First-principles data

Tl4H4TeSe3 in P1 by rVV10 (remark: doubtful) -> mean electron mass 0.25 m_e
TiNiPd2 in P4/mmm, under an applied pressure of 9 GPa by DFT-PBEsol -> density of states within about 0.2 eV of the Fermi level 0.446 states/eV per atom, mean Fermi velocity 2.248 10⁵ m/s
Cs2MgPbCl6 in Fm-3m by DFT-r2SCAN -> mean electron mass 0.49 m_e
InGa5P5Sb in P3m1, biaxially strained by +2.4% in the (0001) plane, cell otherwise fixed by DFT-r2SCAN -> mean distance to the nearest neighbour 2.426 Å, shortest distance from In to its first shell of neighbours 2.529 Å, longest distance from In to its first shell of neighbours 2.579 Å
Sr3In2As4 in C2/m by r²SCAN+D3(BJ) -> hole mass (harmonic mean over directions) 0.419 m_e
BeO (beryllium oxide) in P6_3/m by DFT-PBEsol -> lowest optical phonon at the zone centre (negative if imaginary) 238.1 cm⁻¹, mean lattice thermal conductivity at 300 K 87.76 W/(m K), lattice thermal conductivity across the c axis at 300 K 58.89 W/(m K), lattice thermal conductivity along the c axis at 300 K 145.5 W/(m K), mean lattice thermal conductivity at 300 K with a single isotope of each element 88.03 W/(m K); vs observed: BeO (P63mc): thermal conductivity 220 W/(m K), thermal conductivity 260 W/(m K) (ceramic, 293 K); BeO (bromellite, P63mc): thermal conductivity 370 W/(m K) (in the basal plane)
NiPtF6 in R-3 by PBEsol+DMFT -> largest lasting moment of a d shell in the paramagnet 1.916 μB, largest instantaneous moment of a d shell 1.940 μB
MgZrSe2 in P6_3/mmc by DFT-PBEsol -> energy of formation -1.30 eV/atom
Ta3W2Cu in P4/mmm by DFT-r2SCAN -> computed band gap 0.00 eV
MgIn2SiO6 in R3 by DFT-PBEsol -> lowest optical phonon at the zone centre (negative if imaginary) 141.5 cm⁻¹, mean electronic relative permittivity 4.230, long-wavelength refractive index (mean over directions) 2.057, birefringence (extraordinary less ordinary index) -0.069
BaSe2 (barium diselenide) in I4/mcm by DFT-HSE06 -> computed band gap 1.74 eV
Pd5InSe in P4/mmm by PET-MAD-S 1.6 (machine-learned potential) -> energy of formation -0.42 eV/atom